Calculated properties

At the PBE0@PBE level, WMoO₆ (Pmm2) shows a calculated Eg^dir of 2.922 eV. According to optB88-vdW, KLaRu2O6 (Imm2) has a calculated energy band gap of 0.0 eV. According to PBE, a freestanding sheet of WMoS₄ (-1% biaxial strain in its plane) has a calculated Eg^dir of 1.799 eV. According to PW91, Zr₂Al₃C₄ (P6₃/mmc) has an electronic density of states near the Fermi level (within about 0.4 eV) of 0.113 states/eV per atom. According to PBE, EuIn2Si2 (P4mm) (on the lattice of CaIn2Si2) has a calculated energy band gap of 0.0 eV. According to PBE, Ni₂PAsS₂ (P2₁) (-2% biaxial strain in the (001) plane) has a maximum first-shell bond length around arsenic of 2.400 angstrom and a relative change in the (001) interplanar spacing of 1.405 %. At the PBEsol level, Nb₂MoN₃ (P6̄m2) shows an electronic density of states near the Fermi level (within about 0.2 eV) of 0.375 states/eV per atom, an orientationally averaged unscreened plasma frequency of 3.986 eV, an ab-plane unscreened plasma frequency of 4.337 eV, an unscreened plasma frequency along c of 3.168 eV, a ρ × λ (directional average) of 12.43 10⁻¹⁶ Ω m² and a ρλ figure of merit for basal-plane transport of 11.05 10⁻¹⁶ Ω m². According to rev-vdW-DF2, WReS₂Se₂ (P6̄m2) (+0.8% biaxial strain in the (11-20) plane) has a calculated energy band gap of 0.0 eV.